First-principles data

compound; space group; case; method; remark; configurational energy (P4/mmm ordering taken as zero) [meV/atom]
LaAg2AlPb; I4mm, No. 107; I4mm-ordered, unlike-pair fraction 100%; r2SCAN; doubtful; -24.03
Sc4Ru3Pd; I4/mmm, No. 139; -; GAM; doubtful; 2.022
ScZr3Cu4; I4/mmm; I4/mmm order with 50% unlike pairs; LDA; doubtful: it includes the strain energy of another functional's geometry; 7.114
Pb4SSeTe2; I4/mmm, No. 139; -; HSE06; -; -15.37
HfZrAg; Immm, No. 71; -; SG4; doubtful: it includes the strain energy of another functional's geometry; 3.124
AgGa6Sn; Amm2, No. 38; -; r2SCAN; doubtful: it includes the strain energy of another functional's geometry; 1.346
Mg3NbIr4; I4/mmm, No. 139; -; HSE06; doubtful: it includes the strain energy of another functional's geometry; 24.32
HfTaMn2; Fm-3m, No. 225; -; PET-OMat-S (machine-learned potential); -; 4.255